Simulation summary

crystal, symmetry, case, theory, remark, result
hexagonal NbS, P6̄m2, +1% (101̄0) biaxial strain, SevenNet-0 (machine-learned potential), -, total energy per atom referenced to zero strain 3.296 meV atom⁻¹; average in-plane stress (tensile positive) 3.298 GPa
trigonal Al₂Ga₂N₃P, P3m1, -, HSE06 hybrid DFT, -, theoretical energy band gap 0.00 eV
trigonal Cd₃SeTe₅Zn₃, P3m1, under 1.5 GPa, DFT (PBEsol), -, volume 29.1 Å³ per atom
rhombohedral Mg₄O₅Se₃, R3, -, DFT-LDA, doubtful: it includes the strain energy of another functional's geometry, formation energy from the elements -1.50 eV per atom